{"compound": "polar orthorhombic (Pca21) Hf0.5Zr0.5O2 with Ba on 3.12% of the cation sites and W on 3.12% of the cation sites", "system": "stress-free, one quasi-random Hf15Zr15BaWO64 cell", "method": "r2SCAN+rVV10", "remark": "not checked against measurements", "Hill bulk modulus [GPa]": 192, "Hill shear modulus [GPa]": 103}
{"compound": "polar o-HfO₂ with 18.8% of the cations replaced by Pr and 4.69% of the O sites left vacant as compensation", "system": "σ = 0, single SQS configuration, Hf₂₆Pr₆O₆₁", "method": "r2SCAN+rVV10", "remark": "not checked against measurements; the polar phase is strongly distorted", "Hill bulk modulus [GPa]": 205, "Hill shear modulus [GPa]": 91}
{"compound": "polar o-Hf₀.₂₅Zr₀.₇₅O₂ with 3.12% of the cations replaced by Mg and 1.56% of the O sites left vacant as compensation", "system": "σ = 0, single SQS configuration, Zr₂₄Hf₇MgO₆₃", "method": "r2SCAN+rVV10", "remark": "not checked against measurements", "Hill bulk modulus [GPa]": 209, "Hill shear modulus [GPa]": 105}
{"compound": "polar orthorhombic (Pca21) Hf0.5Zr0.5O2 with Ho on 18.8% of the cation sites and compensating vacancies on 4.69% of the O sites", "system": "stress-free, one quasi-random Hf13Zr13Ho6O61 cell", "method": "r2SCAN+rVV10", "remark": "not checked against measurements; the polar phase is strongly distorted; a more distorted form of the stress-free polar phase is lower", "Hill bulk modulus [GPa]": 191, "Hill shear modulus [GPa]": 78}
{"compound": "(Ca, W)-codoped t-ZrO₂ (P42/nmc) with dopants on 3.12% and 3.12% of cation sites, respectively", "system": "σ = 0, single SQS configuration, Zr₃₀CaWO₆₄", "method": "r2SCAN+rVV10", "remark": "not checked against measurements", "Hill bulk modulus [GPa]": 153, "Hill shear modulus [GPa]": 51}
{"compound": "t-ZrO₂ (P42/nmc) doped with N and Cl at 1.56% and 1.56% of the anion positions, respectively", "system": "variable-cell relaxation to zero stress, Zr₃₂O₆₂NCl supercell", "method": "r2SCAN+rVV10", "remark": "not checked against measurements; the tetragonal cell is distorted, and is tetragonal only on average", "Hill bulk modulus [GPa]": 171, "Hill shear modulus [GPa]": 57}
{"compound": "P21/c monoclinic phase of ZrO₂ with Ba dopants on 6.25% of cation sites and Ta co-dopants on 12.5%", "system": "σ = 0, single SQS configuration, Zr₂₆Ta₄Ba₂O₆₄", "method": "r2SCAN+rVV10", "remark": "not checked against measurements", "Hill bulk modulus [GPa]": 140, "Hill shear modulus [GPa]": 74}
{"compound": "(Ge, Sn)-codoped t-ZrO₂ (P42/nmc) with dopants on 3.12% and 3.12% of cation sites, respectively", "system": "σ = 0, single SQS configuration, Zr₃₀GeSnO₆₄", "method": "r2SCAN+rVV10", "remark": "not checked against measurements", "Hill bulk modulus [GPa]": 187, "Hill shear modulus [GPa]": 67}
{"compound": "lanthanum- and scandium-doped Pca2_1 ZrO₂ with the two dopants on 6.25% and 6.25% of the cation sites respectively and 3.12% of the O sites vacant for charge compensation", "system": "σ = 0, single SQS configuration, Zr₂₈La₂Sc₂O₆₂", "method": "HSE06", "remark": "not checked against measurements; a more distorted form of the stress-free polar phase is lower", "Hill bulk modulus [GPa]": 192, "Hill shear modulus [GPa]": 88}
{"compound": "polar o-Hf₀.₅Zr₀.₅O₂ co-doped on the cation sublattice with La (9.38%) and V (9.38%)", "system": "σ = 0, single SQS configuration, Hf₁₃Zr₁₃La₃V₃O₆₄", "method": "r²SCAN", "remark": "not checked against measurements; the polar phase is strongly distorted; uncertain, as one strain is very soft", "Hill bulk modulus [GPa]": 70, "Hill shear modulus [GPa]": 40}
{"compound": "P21/c Hf₀.₅Zr₀.₅O₂ with 6.25% of the cations replaced by Na, charge-balanced by O vacancies at 4.69% site concentration", "system": "σ = 0, single SQS configuration, Hf₁₅Zr₁₅Na₂O₆₁", "method": "r2SCAN+rVV10", "remark": "not checked against measurements", "Hill bulk modulus [GPa]": 192, "Hill shear modulus [GPa]": 87}
{"compound": "polar o-Hf₀.₅Zr₀.₅O₂ co-doped on the cation sublattice with Ca (3.12%) and Ta (6.25%)", "system": "σ = 0, single SQS configuration, Zr₁₅Hf₁₄Ta₂CaO₆₄", "method": "PBEsol", "remark": "not checked against measurements", "Hill bulk modulus [GPa]": 209, "Hill shear modulus [GPa]": 106}